{"compound": "W2Fe3Al2", "space_group": "R3m", "system": "Co dopant on a Fe site (site 3 of 3), 1 in 12", "method": "PBEsol+SOC", "remark": "doubtful: the moment doesn't fit the electron count, so bands are partly filled on this k-mesh", "net spin moment of the cell [μB]": 0.753, "largest spin moment on one atom [μB]": 0.521, "largest orbital moment on one atom, in size [μB]": 0.044}
{"compound": "Sc3PdAg3O8", "space_group": "C2/m", "system": "neutral Sc-site vacancy (site 2 of 2), 30-atom cell", "method": "r2SCAN+rVV10", "net spin moment of the cell [μB]": 3, "largest spin moment on one atom [μB]": 0.649}
{"compound": "Ag2B2MnO6", "space_group": "R-3", "system": "Al substituting for B, 1 in 8", "method": "OFR2", "net spin moment of the cell [μB]": 12, "largest spin moment on one atom [μB]": 2.770}
{"compound": "beta-Si3N4", "space_group": "P63/m", "system": "Cr dopant on a Si site, 1 in 12", "method": "r²SCAN", "net spin moment of the cell [μB]": 2.001, "largest spin moment on one atom [μB]": 1.894}
{"compound": "Cu5ZnO8", "space_group": "I-4m2", "system": "Ni substituting for Cu (4-fold site), 1 in 10", "method": "HSE06", "remark": "doubtful", "net spin moment of the cell [μB]": 13, "largest spin moment on one atom [μB]": 1.962}
{"compound": "A-type Y2O3", "space_group": "P-3m1", "system": "Nb substituting for Y, 1 in 18", "method": "r2SCAN+rVV10", "net spin moment of the cell [μB]": 2, "largest spin moment on one atom [μB]": 1.132}
{"compound": "NpOSe", "space_group": "P4/nmm", "system": "As dopant on a Se site, 1 in 8", "method": "LDA+U", "net spin moment of the cell [μB]": 26.08, "largest spin moment on one atom [μB]": 3.037}
{"compound": "InGa3S4", "space_group": "R3m", "system": "neutral In vacancy, 32-atom cell", "method": "r²SCAN", "remark": "doubtful", "net spin moment of the cell [μB]": 0.998}
{"compound": "W6PCl17", "space_group": "Imm2", "system": "neutral Cl-site vacancy (site 6 of 8), 24-atom cell", "method": "SOGGA11", "net spin moment of the cell [μB]": 1, "largest spin moment on one atom [μB]": 0.540}
{"compound": "chalcopyrite AgInS2", "space_group": "I-42d", "system": "Cr dopant on an In site, 1 in 10", "method": "HLE17", "net spin moment of the cell [μB]": 3.002, "largest spin moment on one atom [μB]": 3.461}
{"compound": "L12 Pd3Sn", "space_group": "Pm-3m", "system": "Re dopant on a Pd site, 1 in 24", "method": "PBEsol+SOC", "remark": "doubtful: the moment doesn't fit the electron count, so bands are partly filled on this k-mesh", "net spin moment of the cell [μB]": 2.361, "largest spin moment on one atom [μB]": 1.183, "largest orbital moment on one atom, in size [μB]": 0.197}
{"compound": "Ba3Mn3Zn3Se8S", "space_group": "Cm", "system": "far pair", "method": "PBEsol", "remark": "not the ground state", "net spin moment of the cell [μB]": 30, "largest spin moment on one atom [μB]": 4.416, "interaction energy of the pair (negative for attraction) [eV]": -0.118}
{"compound": "Si2CN4", "space_group": "Aea2", "system": "Ni dopant on a Si site, 12.5% Ni", "method": "r2SCAN+rVV10", "net spin moment of the cell [μB]": 4, "largest spin moment on one atom [μB]": 1.858}
{"compound": "Rb2Cu2TiS4", "space_group": "P42/mcm", "system": "In dopant on a Ti site, 1 in 4", "method": "LDA", "remark": "doubtful", "net spin moment of the cell [μB]": 0.996}
{"compound": "clinohedrite (CaH2ZnSiO5)", "system": "N dopant on an O site (site 5 of 5), 1 in 20", "method": "r2SCAN-L", "net spin moment of the cell [μB]": 1, "largest spin moment on one atom [μB]": 0.545}
{"compound": "SrCuF4", "space_group": "I4/mcm", "system": "Cl dopant on a F site, 1 in 16", "method": "PBEsol+D3(BJ)", "remark": "doubtful", "net spin moment of the cell [μB]": 2, "largest spin moment on one atom [μB]": 0.701}
{"compound": "tetragonal scheelite BiVO4", "space_group": "I41/a", "system": "Re dopant on a vanadium site, 1 in 4", "method": "PBEsol", "remark": "doubtful", "net spin moment of the cell [μB]": 0.391, "largest spin moment on one atom [μB]": 0.106}
{"compound": "NiHgF6", "space_group": "R-3", "system": "Ir dopant on a Ni site, 1 in 4", "method": "r²SCAN", "net spin moment of the cell [μB]": 1, "largest spin moment on one atom [μB]": 0.858}
{"compound": "Ca2SnO4", "space_group": "Imma", "system": "Bi dopant on a Sn site, 1 in 4", "method": "TASK", "remark": "doubtful", "net spin moment of the cell [μB]": 1}
{"compound": "Cr2Si2O7", "space_group": "C2/m", "system": "neutral O vacancy (site 3 of 3), 33-atom cell", "method": "r²SCAN", "remark": "not the ground state", "net spin moment of the cell [μB]": 18, "largest spin moment on one atom [μB]": 2.777}
{"compound": "ZrCo4Au", "space_group": "F-43m", "system": "neutral Au vacancy, 24-atom cell", "method": "HSE06", "remark": "doubtful", "net spin moment of the cell [μB]": 27.62}
{"compound": "PdSO4", "space_group": "C2/c", "system": "H substituting for O (site 2 of 2), 1 in 32", "method": "r²SCAN", "net spin moment of the cell [μB]": 1, "largest spin moment on one atom [μB]": 0.632}
{"compound": "ordered In0.75Ga0.25Te0.25Se0.75", "space_group": "R3m", "system": "Sn dopant on a Ga site, 1 in 4", "method": "HSE06+D3(BJ)", "remark": "doubtful", "net spin moment of the cell [μB]": 0.250, "largest spin moment on one atom [μB]": 0.049}
{"compound": "ZrGe2O6", "space_group": "C2/c", "system": "La substituting for Zr, 1 in 4", "method": "PBEsol", "net spin moment of the cell [μB]": 1, "largest spin moment on one atom [μB]": 0.194}